Computed values

formula, space group, functional, result
K2CaCr2O8·2H2O, "P-1, no. 2", r2SCAN shifted to the HSE06 gap, refractive index n at 14° from [100] (λ = 589 nm) 1.84; refractive index at 24° from [001] at a wavelength of 589 nm 1.85; n(589 nm) at 21° from the b axis 1.89
LuO8RbSe2, "P-3, no. 147", r2SCAN shifted to the HSE06 gap, refractive index perpendicular to the c axis at 589 nm 1.64; refractive index n in the crystallographic c direction at λ = 589 nm 1.67
PbSe3Sr2, "Immm, no. 71", r2SCAN+rVV10 shifted to the HSE06 gap, "refractive index along the a axis at 589 nm 2.77; n (E ∥ b, λ = 589 nm) 3.36; refractive index n in the crystallographic c direction at λ = 589 nm 2.75"
Na3O6Rh2Tl, "C2/m, no. 12", r2SCAN shifted to the HSE06 gap, "refractive index n for 589 nm light polarised normal to (001) 2.13; refractive index along the a axis at 589 nm 2.63; n (E ∥ b, λ = 589 nm) 2.64"
Cl8In2NpPb, "P2/m, no. 10", r2SCAN+rVV10 shifted to the HSE06 gap, "refractive index at 48° from [001] at a wavelength of 589 nm 1.85; n (E ∥ b, λ = 589 nm) 2.00; refractive index n at 36° from [100] (λ = 589 nm) 2.06"
PbBi2F8, C2/m, r2SCAN shifted to the HSE06 gap+SOC, "refractive index at 26° from [001] at a wavelength of 589 nm 1.89; n (E ∥ b, λ = 589 nm) 1.92; refractive index n at 14° from [100] (λ = 589 nm) 1.93"
Ba4InIrO8, Cmmm, r2SCAN shifted to the HSE06 gap, "refractive index along the a axis at 589 nm 2.25; n (E ∥ b, λ = 589 nm) 2.33; refractive index n in the crystallographic c direction at λ = 589 nm 2.22"
Hg2Rb2STe2, "C2/m, no. 12", r2SCAN+rVV10 shifted to the HSE06 gap, "n (E ∥ b, λ = 589 nm) 2.71; refractive index n for 589 nm light polarised normal to (001) 2.83; refractive index along the a axis at 589 nm 3.25"
CrO6PoSb, "P-31c, no. 163", r2SCAN+U shifted to the HSE06 gap, refractive index perpendicular to the c axis at 589 nm 2.34; refractive index n in the crystallographic c direction at λ = 589 nm 2.30
O7P2VZn, "P-1, no. 2", r2SCAN+U shifted to the HSE06 gap, refractive index at 589 nm nearly normal to the ab plane 1.73; n(589 nm) at 25° from the b axis 1.75; refractive index n at 16° from [100] (λ = 589 nm) 1.77
Br2Cl2HgK2, "Pbam, no. 55", r2SCAN+rVV10 shifted to the HSE06 gap, "refractive index along the a axis at 589 nm 1.86; n (E ∥ b, λ = 589 nm) 1.87; refractive index n in the crystallographic c direction at λ = 589 nm 1.89"
K3LiO7P2, "C2221, no. 20", r2SCAN shifted to the HSE06 gap, "refractive index along the a axis at 589 nm 1.55; n (E ∥ b, λ = 589 nm) 1.55; refractive index n in the crystallographic c direction at λ = 589 nm 1.54"
ordered Cd0.2Zn0.8Te, "P3m1, no. 156", r2SCAN shifted to the HSE06 gap+SOC, refractive index perpendicular to the c axis at 589 nm 2.97; refractive index n in the crystallographic c direction at λ = 589 nm 3.06
Cl6LaU, "P-6, no. 174", r2SCAN+U shifted to the HSE06 gap, refractive index perpendicular to the c axis at 589 nm 1.91; refractive index n in the crystallographic c direction at λ = 589 nm 1.96
Cs2Cu3F12Pd, "R-3m, no. 166", r2SCAN shifted to the HSE06 gap, refractive index perpendicular to the c axis at 589 nm 1.81; refractive index n in the crystallographic c direction at λ = 589 nm 2.07
CeSmO2Cl2, P4mm, r2SCAN+U shifted to the HSE06 gap, refractive index perpendicular to the c axis at 589 nm 1.96; refractive index n in the crystallographic c direction at λ = 589 nm 1.93